| compound | system | functional | remark | result |
|---|---|---|---|---|
| clean TiN(100) | bis(cyclopentadienyl)ruthenium adsorbed on a full inhibitor layer of 3-hexyne (bound by hexyne → C6H9* + ½ H2; 2.8 per nm²), less one molecule per cell,, supercell area of 1.78 nm² | transition-state theory on rev-vdW-DF2//r2SCAN+rVV10 | not checked against measurements; with estimated vibrations | activation energy for molecular desorption from the Arrhenius equation at 250 °C 0.66 eV; log10 of the rate coefficient for molecular desorption in s⁻¹ at 150 °C 8.4; log10 of the rate coefficient for molecular desorption in s⁻¹ at 250 °C 9.9; log10 of the rate coefficient for molecular desorption in s⁻¹ at 350 °C 10.9 |
| bare W(110) | triethylaluminium adsorbed on a full inhibitor layer of aniline (bound by aniline → C6H6N* + ½ H2; 2.0 per nm²), 1.48 nm² cell | transition-state theory on r2SCAN+rVV10 | not checked against measurements; the inhibitors move aside, over an unknown barrier; with estimated vibrations | activation energy for molecular desorption from the Arrhenius equation at 250 °C 2.12 eV; log₁₀ of the Arrhenius prefactor for desorption of the intact molecule, in s⁻¹, at 250 °C 20.4; log10 of the rate coefficient for molecular desorption in s⁻¹ at 150 °C -4.8; log10 of the rate coefficient for molecular desorption in s⁻¹ at 250 °C 0.1; log10 of the rate coefficient for molecular desorption in s⁻¹ at 350 °C 3.3 |
| methylated amorphous SiO2 (a model of SiOCH), with 2.8 Si-CH3 and 1.4 OH per nm² | bis(acetylacetonato)dicarbonylruthenium adsorbed, 1.45 nm² cell | transition-state theory on r2SCAN+rVV10 | not checked against measurements; one patch of a glass that a learned potential made; the slab may have a lower form | activation energy for molecular desorption from the Arrhenius equation at 250 °C 0.97 eV; log₁₀ of the Arrhenius prefactor for desorption of the intact molecule, in s⁻¹, at 250 °C 19.8; log10 of the rate coefficient for molecular desorption in s⁻¹ at 150 °C 8.1; log10 of the rate coefficient for molecular desorption in s⁻¹ at 250 °C 10.4; log10 of the rate coefficient for molecular desorption in s⁻¹ at 350 °C 11.9; log10 of the rate coefficient for molecular desorption in s⁻¹ at 450 °C 12.9 |
| amorphous HfO2 surface with an OH density of 6.7 nm⁻² | methoxo(methyl)bis(methylcyclopentadienyl)hafnium adsorbed on a full inhibitor layer of (dimethylamino)trimethylsilane (bound by SiMe3(NMe2) + H* → SiC3H9* + C2H7N; 2.5 per nm²), less one molecule per cell,, supercell area of 1.19 nm² | transition-state theory on r2SCAN+rVV10 | not checked against measurements; one patch of a glass that a learned potential made; with estimated vibrations | activation energy for molecular desorption from the Arrhenius equation at 250 °C 1.01 eV; log₁₀ of the Arrhenius prefactor for desorption of the intact molecule, in s⁻¹, at 250 °C 18.8; log10 of the rate coefficient for molecular desorption in s⁻¹ at 150 °C 6.6; log10 of the rate coefficient for molecular desorption in s⁻¹ at 250 °C 9.0; log10 of the rate coefficient for molecular desorption in s⁻¹ at 350 °C 10.5 |
| amorphous Si3N4 surface with 4.3 NH2 nm⁻² and 4.3 NH nm⁻² | tetrakis(dimethylamido)hafnium adsorbed on a full inhibitor layer of HCOOH (bound by HCOOH + NH2* → CHO2* + NH3; 4.3 per nm²), supercell area of 1.16 nm² | transition-state theory on r2SCAN+rVV10 | not checked against measurements; one patch of a glass that a learned potential made; the slab has a lower form; with estimated vibrations | activation energy for molecular desorption from the Arrhenius equation at 250 °C 0.99 eV; log₁₀ of the Arrhenius prefactor for desorption of the intact molecule, in s⁻¹, at 250 °C 21.4; log10 of the rate coefficient for molecular desorption in s⁻¹ at 150 °C 9.6; log10 of the rate coefficient for molecular desorption in s⁻¹ at 250 °C 11.9 |
| Cu(111) (clean surface) | bis(ethylcyclopentadienyl)ruthenium adsorbed on a full inhibitor layer of 3-hexyne (bound by hexyne → C6H9* + ½ H2; 2.7 per nm²), supercell area of 1.48 nm² | transition-state theory on r2SCAN+rVV10 | not checked against measurements; with estimated vibrations | activation energy for molecular desorption from the Arrhenius equation at 250 °C 0.56 eV; log₁₀ of the Arrhenius prefactor for desorption of the intact molecule, in s⁻¹, at 250 °C 18.2; log10 of the rate coefficient for molecular desorption in s⁻¹ at 150 °C 11.5; log10 of the rate coefficient for molecular desorption in s⁻¹ at 250 °C 12.8 |
| bare Ru(0001) | dicarbonyl(cyclopentadienyl)cobalt adsorbed on a full inhibitor layer of aniline (bound by aniline → C6H6N* + ½ H2; 1.9 per nm²), less one molecule per cell,, 1.57 nm² cell | transition-state theory on r2SCAN+rVV10 | not checked against measurements; with estimated vibrations | activation energy for molecular desorption from the Arrhenius equation at 250 °C 3.97 eV; log₁₀ of the Arrhenius prefactor for desorption of the intact molecule, in s⁻¹, at 250 °C 18.6; log10 of the rate coefficient for molecular desorption in s⁻¹ at 150 °C -28.7; log10 of the rate coefficient for molecular desorption in s⁻¹ at 250 °C -19.6; log10 of the rate coefficient for molecular desorption in s⁻¹ at 350 °C -13.5 |
| amorphous Al2O3 surface with an OH density of 7.2 nm⁻² | H2O adsorbed on a full inhibitor layer of bis(dimethylamino)dimethylsilane (bound by SiMe2(NMe2)2 + H* → SiC4H12N* + C2H7N; 1.8 per nm²), supercell area of 1.11 nm² | transition-state theory on HSE06-D3(BJ)//r2SCAN+rVV10 | r2SCAN+rVV10 missed its lab check on layers' densities and losses; one patch of a glass that a learned potential made; the slab has a lower form | activation energy for molecular desorption from the Arrhenius equation at 250 °C 0.62 eV; log10 of the rate coefficient for molecular desorption in s⁻¹ at 150 °C 9.6; log10 of the rate coefficient for molecular desorption in s⁻¹ at 250 °C 11.0; log10 of the rate coefficient for molecular desorption in s⁻¹ at 350 °C 11.9; log10 of the rate coefficient for molecular desorption in s⁻¹ at 450 °C 12.6 |